Computed values

one Ga atom on an ideal, vacancy-free InSe ML membrane (freestanding) / RPBE on r2SCAN+rVV10 geometries (remark: the same calculation in r2SCAN+rVV10 missed its lab check; may not be converged) / E$_{bind}$ at the most favourable binding site, free-atom reference, positive when bound: 0.78 eV / transition-state energy for penetration relative to the free atom: 0.71 eV